DFT results

A surface Si atom (bonded to 3 Si, and to O of the adsorbate; 0.4 Å below the adsorbate-free surface's top heavy atom) beside intact adsorbed Si(OEt)4 on bare (100)-oriented silicon surface with asymmetric dimers in a primitive (2×2) pattern (coverage 0.85 × 10¹⁴ cm⁻²) was studied in HSE06 ΔSCF on r2SCAN+rVV10 geometries (remark: its lab check passed, but had no case like this; at best metastable, as a reacted form is lower), where its Si 2p3/2 BE (vs. E_vac of the adsorbate-free surface, one-point calibration to experiment) equals 105.37 eV and its ΔEB(Si 2p3/2) relative to the substrate line equals 1.08 eV.